harmonic transition-state theory on rev-vdW-DF2 predicts that the elementary step HCOOH* → COOH* + H* on Ru(0001) precovered with 1.9 cyclopentadienyl groups per nm² (cell cross-section 1.59 nm^2) (remark: this method missed its lab check on clean surfaces' barriers; any barrier to entering the layer is left out) has a log10 of the reaction probability per collision from the gas (300 °C, if the layer doesn't block it) of 0.0.
RPBE-D3//r2SCAN+rVV10 gives WF6 adsorbed on fluorinated MgO(111), with 13.1 bridging F per nm² (coverage 1.09 per nm², intact) (remark: not checked against measurements) an adsorption energy (negative if bound) of -0.31 eV.
rev-vdW-DF2 gives the band of the Ta-O stretch of OH bonded to Ta (one mode per cell) at the reacting site after the step Ta-O-H* + HfCl4 → Ta-O-HfCl3* + HCl (earlier: TaCl5 binds at O-H and loses Cl as HCl, then H2O replaces the grafted group's Cl with OH, releasing HCl (four times)) on OH-terminated α-cristobalite SiO2(101) with 4.9 single Si-OH groups per nm² (supercell cross-section 1.6 nm²) (remark: such values missed their lab check in r2SCAN+rVV10; the product may have lower forms; less sure, as it couples to atoms that were held) a harmonic wavenumber of 739 cm-1.
HISS predicts that a single aluminum vacancy near the interface of fully strained Al0.25Ga0.75N on (0001)-oriented GaN (in Al0.25Ga0.75N, 6.1 Å from interface 2 (GaN (000-1), N face, against Al0.25Ga0.75N), 4 N neighbours) (remark: one site in one model; a metastable level in HSE06; the defect moves or rebonds away from this site; the same calculation in HSE06 missed its lab check) has a transition level above valence band of GaN (+3/+2) of 1.49 eV.
RPBE//rev-vdW-DF2 predicts that bond cleavage in SiBr2N(CH3)2* to yield N(CH3)2* and SiBr2* on the Si-terminated HfSi(210) slab (bulk cell with b < c < a) (remark: not checked against measurements; a bond is so stretched that an adsorbate may be little more than its pieces) has a reaction energy (each species adsorbed separately) of -0.47 eV.
r2SCAN+rVV10 predicts that Nb_4 cluster supported on a WS2 monolayer (most favorable lying-down configuration) has a shortest Nb-Nb distance within the cluster of 2.27 Å, a shortest distance to a surface S atom of 2.40 Å, a net Bader charge on the cluster of 1.61 e, a net Hirshfeld spin moment on the cluster of 1.2 μB and an adhesion energy against the free cluster frozen in this shape (positive if bound) of 4.10 eV.
r2SCAN+rVV10 gives the reaction AsH3(g) → AsH2* + H* (dissociative adsorption; AsH2 goes to the Al atom and H to the As atom) at two bonded surface atoms (bare Al and bare As) on GaAs(110) clean surface (periodic surface cell, 1.35 nm²) (remark: not checked against measurements) an adsorption energy before reaction (negative if bound) of -0.81 eV, a reaction energy (from the separated reactants to the product) of -0.33 eV and a reaction energy (from the separated reactants to the product, at the best site found) of -0.90 eV.
DD-PBE0 on HSE06 geometries predicts that Re at the Ga position (Re_Ga) in wurtzite GaN (charge +1, spin 1/2, about Cs symmetry, nucleus: Ga with 4 N at 1.92 to 2.00 Å, 3.1 Å from the atom with the most spin, mean of 4 alike) has a quadrupole coupling eQVzz/h of ⁶⁹Ga of 19.7 MHz and a net spin on the atom (in its Voronoi cell) of 0.011 electrons.
r2SCAN+rVV10 predicts that Nb_4 on clean tetragonal W2N(001) (β-Mo2N structure) (unreacted adsorbed state) (remark: this method missed its lab check; rests on an intact structure that is metastable against reacting with the surface; the program warned about an electronic state; the slab's magnetism may be an artefact; the surface is metastable, as it has a lower form) has an energy of the heaped or upright form less the flat-lying form of 2.77 eV.
LAK on r2SCAN geometries gives an O atom (bonded to 2 Ga and 1 Zn; 3.32 Å from the defect) at two interstitial H from a split H2 (charge 0; as one H on metal and a hydroxyl; the metals nearest to either H are Zn at 1.7 Å, Zn at 1.8 Å, Ga at 2.3 Å, Zn at 2.5 Å and In at 2.7 Å) in amorphous indium gallium zinc oxide with an atomic ratio of In:Ga:Zn = 1:3:6 (remark: such values missed their lab check; a learned potential made the glass) a quadrupole coupling C_Q of ¹⁷O of 5.00 MHz.
r²SCAN gives brittle cleavage along a (111) sheet of B solutes occupying Si lattice sites in CoSi2 in Fm-3m (CaF2-type structure, B areal density 2.05 nm⁻² or 1 per 4 in-plane primitive cells, neutral supercell, cut between layers spaced 1.53 Å, Si outermost on both faces, B residing on the relaxed cleaved surface) a Bader charge of B of -0.40 e, a shortest B-Co distance of 2.092 Å and a height of B above the outermost host atom of -0.56 Å.
PBE0-D3(BJ)//ωB97X-D3(BJ) predicts that the bimolecular oxidative-addition reaction between Pt(CH3)2(CO)2(g) and H2O(g) producing PtH(CH3)2(OH)(CO)2(g) (remark: the same calculation in ωB97M-V missed its lab check on activation energies) has an activation enthalpy at 298 K (from separated reactants, singlet path) of 277.9 kJ/mol.
r2SCAN+rVV10 gives the band of the Hf-Cl stretch of Cl bonded to Hf (mixed with the antisymmetric Hf-O stretch of OH bonded to two Hf; Hf-O stretch of OH bonded to two Hf; 2 modes per cell) at the reacting site before the step O-H* + O-HfCl3* → (O)2HfCl2* + HCl (earlier: HfCl4 binds at O-H and loses Cl as HCl) on amorphous HfO2 with 6.7 OH per nm² (1.2 nm² cell) (remark: not checked against measurements; one small patch, and a learned potential made the glass; less sure, as it couples to atoms that were held) an infrared intensity (per cell, field normal to the surface) of 29 km/mol.
r²SCAN predicts that wurtzite-structure GaN containing 25 at.% calcium and 25 at.% tin relative to total cations (zero stress, single Ga24Ca12Sn12N48 SQS, homogeneous polarization switching via the nonpolar h-BN-like phase) (remark: the same calculation in r2SCAN+rVV10 missed its lab check; real films switch at far lower fields) has an intrinsic coercive field from the path's steepest slope (forward) of 24.9 MV/cm and an intrinsic coercive field from the path's steepest slope (backward) of 22.4 MV/cm.
harmonic transition-state theory on rev-vdW-DF2 gives the elementary step HCHO* → HCO* + H* on Ir(111) precovered with 1.9 cyclopentadienyl groups per nm² (cell cross-section 1.61 nm^2) (remark: this method missed its lab check on clean surfaces' barriers; the layer has a lower arrangement that the search missed; the saddle is mainly another motion than the bond's breaking) a log10 of the forward rate constant in s⁻¹ (200 °C) of 11.9, a log10 of the forward rate constant in s⁻¹ (300 °C) of 12.1, a log10 of the forward rate constant in s⁻¹ (400 °C) of 12.2 and a log10 of the backward rate constant in s⁻¹ (300 °C, per site at unit coverages) of 5.6.
harmonic transition-state theory on RPBE//rev-vdW-DF2 gives the reaction CH3N(CH)CH2CH(CH3)O* + O* → CH3N(C)CH2CH(CH3)O* + OH* on Ni(111) (remark: only an estimate, as no saddle converged) a log10 of the forward rate constant in s⁻¹ (200 °C, per site at unit coverages) of 6.4, a log10 of the forward rate constant in s⁻¹ (300 °C, per site at unit coverages) of 7.7, a log10 of the forward rate constant in s⁻¹ (400 °C, per site at unit coverages) of 8.6 and a log10 of the backward rate constant in s⁻¹ (300 °C, per site at unit coverages) of 3.0.